According to optB88-vdW//r2SCAN+rVV10, the reaction HfCp2Cl2 → C10H9Cl2Hf* + H* (by C-H scission; HfCp2Cl2 = dichlorobis(cyclopentadienyl)hafnium) at a full inhibitor layer of butanethiol (bound by BuSH → C4H9S* + ½ H2; 5.7 per nm²), less one molecule per cell, on clean (0001) surface of ruthenium (surface cell area 1.57 nm²) (remark: not checked against measurements) has a ΔE, separated reactants → adsorbed products of 0.55 eV.